DFT results

With hybrid DFT (HSE06), we obtain for NiRhAl2 (P3m1) an elastic constant C13 of 88.77 GPa, an elastic constant C33 of 315.3 GPa, an elastic constant C44 of 48.34 GPa, a Voigt-Reuss-Hill Poisson ratio ν_VRH of 0.315, a longitudinal acoustic velocity (polycrystalline average) of 5.817 km s⁻¹ and a v_t (polycrystal) of 3.025 km s⁻¹.
Calculations on rhombohedral ordered Mg0.25Cd0.5Zn0.25Se (R3m, rhombohedral) with DFT (PBEsol) yield an elastic constant C13 of 37.10 GPa, an elastic constant C33 of 90.49 GPa, an elastic constant C44 of 14.40 GPa, a Voigt-Reuss-Hill Poisson ratio ν_VRH of 0.355, a longitudinal acoustic velocity (polycrystalline average) of 3.885 km s⁻¹ and a v_t (polycrystal) of 1.844 km s⁻¹.
With DFT (PBEsol), we obtain for tetragonal Ca2AuAg (P4/mmm, tetragonal) an elastic constant C13 of 40.02 GPa, an elastic constant C33 of 70.45 GPa, an elastic constant C44 of 25.98 GPa, a direction-averaged ω_p of 6.353 eV, a free-carrier plasma energy in the ab plane of 6.433 eV and an intraband plasma frequency ω_p (E ∥ c) of 6.190 eV.
Calculations on tetragonal Cs2PbH4 (I4/mmm, tetragonal) with vdW-DF2 yield an elastic constant C13 of 7.40 GPa, an elastic constant C33 of 31.18 GPa, an elastic constant C44 of 6.56 GPa, a Voigt-Reuss-Hill Poisson ratio ν_VRH of 0.258, a longitudinal acoustic velocity (polycrystalline average) of 2.607 km s⁻¹ and a v_t (polycrystal) of 1.490 km s⁻¹.
Calculations on Ru3Zn (I4/mmm) with DFT (PBEsol) yield an elastic constant C13 of 206.7 GPa, an elastic constant C33 of 394.1 GPa, an elastic constant C44 of 135.0 GPa, a direction-averaged ω_p of 6.004 eV, a free-carrier plasma energy in the ab plane of 6.858 eV and an orientation-averaged ρλ product of 6.430 10⁻¹⁶ Ω m².
Calculations on Ti2Pt2GaSb (I-42d) with DFT (PBEsol) yield an elastic constant C13 of 124.1 GPa, an elastic constant C33 of 209.0 GPa, an elastic constant C44 of 72.87 GPa, a Voigt-Reuss-Hill Poisson ratio ν_VRH of 0.330, a longitudinal acoustic velocity (polycrystalline average) of 4.779 km s⁻¹ and a v_t (polycrystal) of 2.410 km s⁻¹.
With DFT (PBEsol), we obtain for BeZn2CdTe4 (P-42m) an elastic constant C13 of 39.42 GPa, an elastic constant C33 of 69.14 GPa, an elastic constant C44 of 30.09 GPa, a Voigt-Reuss-Hill Poisson ratio ν_VRH of 0.300, a longitudinal acoustic velocity (polycrystalline average) of 3.763 km s⁻¹ and a v_t (polycrystal) of 2.012 km s⁻¹.
Calculations on tetragonal Ba2MoZnN (P4/mmm, tetragonal) with DFT (PBEsol) yield an elastic constant C13 of 20.54 GPa, an elastic constant C33 of 255.9 GPa, an elastic constant C44 of 19.18 GPa, a Voigt-Reuss-Hill Poisson ratio ν_VRH of 0.279, a longitudinal acoustic velocity (polycrystalline average) of 3.870 km s⁻¹ and a v_t (polycrystal) of 2.142 km s⁻¹.
Calculations on tetragonal HfZrCuZn (P4mm, tetragonal) with DFT (PBEsol) yield an elastic constant C13 of 116.5 GPa, an elastic constant C33 of 146.9 GPa, an elastic constant C44 of 55.40 GPa, a direction-averaged ω_p of 3.866 eV, a free-carrier plasma energy in the ab plane of 3.802 eV and an intraband plasma frequency ω_p (E ∥ c) of 3.991 eV.
With DFT (PBEsol), we obtain for tetragonal Pt2CuSi (P4/mmm, tetragonal) an elastic constant C13 of 188.8 GPa, an elastic constant C33 of 243.2 GPa, an elastic constant C44 of 61.67 GPa, a direction-averaged ω_p of 6.289 eV, a free-carrier plasma energy in the ab plane of 5.835 eV and an intraband plasma frequency ω_p (E ∥ c) of 7.111 eV.
Calculations on tetragonal TaPd2Pt (P4/mmm, tetragonal) with DFT (PBEsol) yield an elastic constant C13 of 200.2 GPa, an elastic constant C33 of 331.1 GPa, an elastic constant C44 of 67.29 GPa, a Voigt-Reuss-Hill Poisson ratio ν_VRH of 0.377, a longitudinal acoustic velocity (polycrystalline average) of 4.601 km s⁻¹ and a v_t (polycrystal) of 2.042 km s⁻¹.
With hybrid DFT (HSE06), we obtain for trigonal SrHfP2O8 (P-3, trigonal) an elastic constant C13 of 30.41 GPa, an elastic constant C33 of 83.99 GPa, an elastic constant C44 of 45.04 GPa, a Voigt-Reuss-Hill Poisson ratio ν_VRH of 0.250, a longitudinal acoustic velocity (polycrystalline average) of 5.195 km s⁻¹ and a v_t (polycrystal) of 3.000 km s⁻¹.
Calculations on trigonal AlAsSiS (P3m1, trigonal) with rev-vdW-DF2 yield an elastic constant C13 of 11.91 GPa, an elastic constant C33 of 28.59 GPa, an elastic constant C44 of 7.97 GPa and a Voigt-Reuss-Hill Poisson ratio ν_VRH of 0.247.
With DFT (r2SCAN), we obtain for trigonal Ba2SrS3 (P-3m1, trigonal) an elastic constant C13 of 32.81 GPa, an elastic constant C33 of 76.69 GPa, an elastic constant C44 of 36.06 GPa, a Voigt-Reuss-Hill Poisson ratio ν_VRH of 0.249, a longitudinal acoustic velocity (polycrystalline average) of 4.562 km s⁻¹ and a v_t (polycrystal) of 2.637 km s⁻¹.
Calculations on tetragonal Nb2MoAu (P4/mmm, tetragonal) with DFT (PBEsol) yield an elastic constant C13 of 179.8 GPa, an elastic constant C33 of 240.2 GPa, an elastic constant C44 of 66.46 GPa, a direction-averaged ω_p of 5.138 eV, a free-carrier plasma energy in the ab plane of 5.022 eV and an intraband plasma frequency ω_p (E ∥ c) of 5.362 eV.
Calculations on KVF2Cl2 (P4/mmm) with DFT (PBEsol) yield an elastic constant C13 of 17.48 GPa, an elastic constant C33 of 83.27 GPa, an elastic constant C44 of 16.08 GPa, a largest local magnetic moment (spin contribution) of 1.587 Bohr magnetons, a Voigt-Reuss-Hill Poisson ratio ν_VRH of 0.287 and a longitudinal acoustic velocity (polycrystalline average) of 5.658 km s⁻¹.